Ga2Al5Sb7 (R3m)
functional: PBEsol
bulk elastic modulus: 53 GPa

NaLi2Lu3Rh3Sb3 (Imm2)
functional: PBEsol
remark: doubtful
directional harmonic mean hole mass ⟨1/m_h*⟩⁻¹: 0.251 m0

Mo2VS3Se3 (Cm), sheet, 1 layer
functional: r2SCAN+D3(BJ)
density of states within about 0.2 eV of the Fermi energy: 0.416 states/eV per atom

orthorhombic NiRu4 (No. 71)
functional: SevenNet-0 (machine-learned potential)
enthalpy of formation: 0.07 eV per atom

orthorhombic CdAg2SiS2Se2 (No. 42), (110) facet, 14.1 Å thick film
functional: r2SCAN+rVV10
calculated band gap E_g: 1.00 eV

hexagonal ZnTe (No. 181)
functional: LDA
calculated HOMO-LUMO gap: 0.193 eV

orthorhombic YbBr2 (No. 60), (010) facet, 8.1 Å thick film
functional: PBEsol
surface formation energy: 0.32 J/m^2

tetragonal Co3FeSc4 (No. 139), (100) facet, 10.8 Å thick film
functional: r2SCAN
surface formation energy: 1.48 J/m^2

orthorhombic HgCd2Te3 (No. 44), (010) facet, 20.7 Å thick film
functional: MS-PBEl
calculated smallest direct gap: 0.710 eV

monoclinic BiGa2SbS4 (No. 10)
functional: MS1
calculated band gap E_g: 0.00 eV

tetragonal Al2SbBi (No. 122), (110) facet, 13.3 Å thick film
functional: r2SCAN+rVV10
surface formation energy: 0.68 J/m^2

rhombohedral SnTiCo2O6 (No. 146)
functional: PBEsol+U
maximum local spin moment: 2.739 μ_B

trigonal Pt3PdCo8Ni4 (No. 156)
functional: PET-OMat-S (machine-learned potential)
VRH shear modulus G: 90.03 GPa
modulus of elasticity (Hill average): 235.0 GPa
elastic tensor component C11: 348.8 GPa
elastic tensor component C12: 153.0 GPa
elastic tensor component C13: 113.6 GPa
elastic tensor component C33: 350.4 GPa

orthorhombic AuCs4Br3 (No. 65), selenium substituting for bromine (site 1 of 2), substitution level 1/12
functional: PBEsol
remark: doubtful: two programs disagree under PBEsol
maximum local spin moment: 0.748 μ_B

Sr3Mg2 (P4/mmm)
functional: PBEsol
mean atomic volume: 38.7 Å^3/atom

tetragonal Al3Ga4ZnSr2 (No. 115), neutral vacant aluminum site (5-fold site), supercell size: 30 atoms, reference: pure elements
functional: PBEsol
defect formation energy: 0.83 eV

TiCoPtAl (I-4m2), neutral Ti-on-Al antisite, 32-atom cell
functional: r2SCAN
mean outward displacement of first-shell atoms from the defect site: 0.019 Å
largest displacement magnitude among host-lattice atoms: 0.042 Å

cubic RhNb15 (No. 221), tantalum substituting for niobium (site 4 of 4), substitution level 1/30
functional: r2SCAN+SOC
remark: doubtful: it includes the strain energy of another functional's geometry
ΔE_sub: -0.02 eV

YInGaN3, (100) film, about 11 Å thick (on the ordered crystal's own axes), with As for the outermost N
functional: PBEsol
work function φ: 5.27 eV

ScZrBi (I4/mmm), Nb substituting for Zr, 1 in 10
functional: optB88-vdW
density of states within about 0.4 eV of the Fermi energy: 0.953 states/eV per atom

Al, (0001)-cut slab, roughly 14 Å in thickness, outermost Al sites occupied by Ti
functional: PBEsol+SOC
calculated band gap E_g: 0.00 eV

trigonal ordered Hf2.5Zr0.5C2N (No. 156), sulfur substituting for carbon (site 1 of 4), substitution level 1/16
functional: r2SCAN
a-axis lattice constant: 3.284 Å
c-axis length: 16.07 Å
average distance from the dopant site to its 6 nearest neighbors: 2.435 Å
lattice volume change on a per-atom basis: 1.515 %

rhombohedral Pd3Co2 (No. 166)
functional: PBEsol
net magnetic moment μ: 0.88 μB per atom

Zr2MnCu (P4/mmm)
functional: HSE06
density of states within about 0.2 eV of the Fermi energy: 0.690 states/eV per atom
average v_F: 4.261 10⁵ m/s